DFT results

compound	symmetry	system	theory	result	expt.
Ta2N	I41/amd	-	rev-vdW-DF2	average DOS within approximately ±0.2 eV of the Fermi level 0.393 states/eV per atom	-
Na2Mg5Sn3	I4/mmm	-	PBEsol	average DOS within approximately ±0.2 eV of the Fermi level 0.328 states/eV per atom	-
ZrPt2Se6	P-3m1, no. 164	(0001)-plane biaxial strain: +2.4%	LDA	average DOS within approximately ±0.2 eV of the Fermi level 0.196 states/eV per atom	-
GaAlNAs	Pmm2, no. 25	keeping the GaAlNSb lattice	r2SCAN	average DOS within approximately ±0.2 eV of the Fermi level 0.228 states/eV per atom; average v_F 8.241 10⁵ m/s	-
face-centered cubic Al	-	R-3m starting geometry	optB88-vdW	average DOS within approximately ±0.2 eV of the Fermi level 0.408 states/eV per atom; average v_F 14.59 10⁵ m/s; modulus of rigidity (Hill average) 18.49 GPa; modulus of elasticity (Hill average) 50.89 GPa; energy relative to hcp -31.28 meV/atom	shear modulus = 26 GPa (bulk), Young's modulus = 72 GPa (pure, soft)
HfWMo2N4	P3m1, no. 156	-	optB88-vdW	average DOS within approximately ±0.2 eV of the Fermi level 0.368 states/eV per atom	-
VSeTe	P-6m2, no. 187	(0001)-plane biaxial strain: -3.6%	LDA	average DOS within approximately ±0.2 eV of the Fermi level 0.939 states/eV per atom; spin polarization near the Fermi level -10.92 %; maximum site-projected spin moment 0.593 μB	-
HfTaCN	P4/mmm, no. 123	-	r2SCAN	average DOS within approximately ±0.2 eV of the Fermi level 0.317 states/eV per atom; average v_F 9.113 10⁵ m/s	-
CoCu	P-6m2, no. 187	-	PBEsol	average DOS within approximately ±0.2 eV of the Fermi level 1.052 states/eV per atom; average v_F 3.106 10⁵ m/s; spin polarization near the Fermi level -67.72 %; maximum site-projected spin moment 1.618 μB	-
TiVCl6	P-31m, no. 162	-0.8% strain applied along the [0001] axis	PBE+D3(BJ)	average DOS within approximately ±0.2 eV of the Fermi level 0.668 states/eV per atom; spin polarization near the Fermi level 74.03 %; maximum site-projected spin moment 1.838 μB; tension-positive uniaxial stress -0.670 GPa	-
hcp Hf	P63/mmc, no. 194	-	RPBE	average DOS within approximately ±0.2 eV of the Fermi level 0.795 states/eV per atom; polarization-averaged intraband plasma energy 4.094 eV; in-plane Drude plasma frequency 4.044 eV; free-carrier plasma energy in the c direction 4.194 eV; direction-averaged resistivity scaling figure of merit (ρ_0λ) 14.04 10⁻¹⁶ Ω m²; ρ_0λ within the basal plane 15.16 10⁻¹⁶ Ω m²	-
CrMoRu6	Pmm2, no. 25	keeping the CrMoNi6 lattice	SCAN	average DOS within approximately ±0.2 eV of the Fermi level 0.750 states/eV per atom	-